Computed values

Task: estimate the r2SCAN+rVV10 with HSE06 band edges result for GaP (110) [F-43m] on a RbErO2 (10-14) [R-3m] substrate (remark: 4f levels left out).
Answer: valence offset (film less substrate) 0.783 eV and conduction offset (film less substrate) -2.09 eV

Task: estimate the r2SCAN+rVV10 with HSE06 band edges result for Gd3NbO7 (010) [Cmcm] on a La3TaO7 (100) [Cmcm] substrate (remark: 4f levels left out).
Answer: valence offset (film less substrate) 0.0630 eV and conduction offset (film less substrate) -0.605 eV

Q: What does r2SCAN+rVV10 with HSE06 band edges give for Ca4As2O (001) [I4/mmm] on a Ge (100) [Fd-3m] substrate?
A: The valence offset (film less substrate) is -0.976 eV and the conduction offset (film less substrate) is 0.212 eV.

Task: estimate the r2SCAN+rVV10 with HSE06 band edges result for I41/amd TiO2(112) on F-43m AlAs(110).
Answer: valence offset (film less substrate) -3.13 eV and conduction offset (film less substrate) -1.52 eV

Task: estimate the r2SCAN+rVV10 with HSE06 band edges result for P-3m1 ZrS2(0001) on I-42m Cu2HgSiTe4(001).
Answer: valence offset (film less substrate) -1.06 eV and conduction offset (film less substrate) -0.0848 eV

Q: What does r2SCAN+rVV10 with HSE06 band edges give for AlN (10-10) [P63mc] on a Sr4P2O (001) [I4/mmm] substrate?
A: The valence offset (film less substrate) is -1.03 eV and the conduction offset (film less substrate) is 2.71 eV.

Task: estimate the r2SCAN+rVV10 with HSE06 band edges result for Fm-3m K2PtCl6(111) on Fm-3m SnF3(111).
Answer: valence offset (film less substrate) -0.484 eV and conduction offset (film less substrate) -1.53 eV

Q: What does r2SCAN+rVV10 with HSE06 band edges give for F-43m GaAs(110) on Pnma YScO3(100), fit 2?
A: The valence offset (film less substrate) is 3.25 eV and the conduction offset (film less substrate) is -1.75 eV.